Calculated properties

According to r2SCAN+U, SrCaVF6 in P-31c has an elastic modulus c11 of 99.2 GPa, an elastic modulus c12 of 57.9 GPa, an elastic modulus c13 of 55.0 GPa, an elastic modulus c33 of 62.1 GPa, an elastic modulus c44 of 36.9 GPa and an elastic modulus c15 of 5.1 GPa.

At the r2SCAN+U level, Ag1 Fe1 O6 Si2 in C2/c shows an elastic modulus c11 of 206 GPa, an elastic modulus c12 of 97.9 GPa, an elastic modulus c13 of 73.1 GPa, an elastic modulus c22 of 217 GPa, an elastic modulus c23 of 103 GPa and an elastic modulus c33 of 268 GPa.

At the r2SCAN level, C4 Nb4 Sc1 in I4/m shows an elastic modulus c11 of 419 GPa, an elastic modulus c12 of 112 GPa, an elastic modulus c13 of 108 GPa, an elastic modulus c33 of 545 GPa, an elastic modulus c44 of 142 GPa and an elastic modulus c66 of 166 GPa.

At the r2SCAN level, Ir1 Mg1 Sn1 in F-43m shows an elastic modulus c11 of 165 GPa, an elastic modulus c12 of 90.2 GPa and an elastic modulus c44 of 38.0 GPa.